## bare monoclinic HfO2(001), Hf atom (bonded to 3 N and 5 C, and to 2 O of the surface) of intact adsorbed HfCp(NMe2)3, coverage 0.95 per nm²
PBEsol ΔSCF on r²SCAN+rVV10 geometries results
remark: not checked against measurements; the surface is metastable, as it has a lower form; partly dissociated, with a bond stretched by over 18%; a bond of the surface opens; less sure for a transition metal in a compound
core-level Hf 4f7/2 binding-energy shift (relative to Hf bonded to 3 N and 5 C in gaseous HfCp(NMe2)3): 0.88 eV